Formula & Symmetry & Method & Colour CIELAB (L*) & Colour CIELAB (a*) & Colour CIELAB (b*) & Colour CIELAB (C*) \\
\hline
Y6SbAs3P2 & C2/m, monoclinic & r²SCAN & 66 & 1 & 0.00 & 1 \\
LiAcSi & P6_3/mmc, hexagonal & r²SCAN & 72 & 4 & 10 & 11 \\
Zr2CuAl2 & C2/m & r²SCAN & 74 & 2 & 4 & 4 \\
Ni7Ga & Fm-3m, cubic & r²SCAN & 83 & 3 & 0.00 & 3 \\
ZrTaC & Pmmn, orthorhombic & r²SCAN & 77 & 1 & 6 & 6 \\
triiron silicide & P6_3/mmc, hexagonal & r²SCAN & 80 & -1 & 1 & 2 \\
Tm2ReB6 & Pbam, orthorhombic & r²SCAN & 70 & -1 & -1 & 1 \\
LaYRh4In2 & P-6m2 & r²SCAN & 81 & -1 & 3 & 3 \\
CrNi6Zn & P4/mmm, tetragonal & r²SCAN & 88 & 0.00 & 4 & 4 \\
La2PtGa7 & P4mm, tetragonal & r²SCAN & 82 & 1 & 1 & 1 \\
Nb9Ni4Ge & I4/mcm, tetragonal & r²SCAN & 83 & 1 & 2 & 2 \\
Y3RhPd2In3 & P-62m, hexagonal & r²SCAN & 73 & 1 & -5 & 5 \\
TiNiPdIn & F-43m, cubic & r²SCAN & 75 & 1 & -2 & 2 \\
CaRhGa5 & P4/mmm & r²SCAN & 84 & 2 & 3 & 3 \\
LaFeNi4 & P-6m2, hexagonal & r²SCAN & 83 & 1 & 3 & 3 \\